Calculated properties

crystal  symmetry  system  method  EA [eV]
(11-20) ordered In0.5Al0.5As0.5Sb0.5 surface  No. 160  film 8.6 angstroms in thickness  DFT-PBEsol  4.1
(010) ordered PbS0.25Se0.25Te0.5 surface  No. 12  film 8.8 angstroms in thickness  DFT-PBEsol  3.8
(100) cristobalite-type BAsO4 surface  No. 82  film 4.5 angstroms in thickness  PBE+D3  3.6
(100) BiSi2NbO8 surface  No. 119  film 6.8 angstroms in thickness  DFT-PBEsol  4.5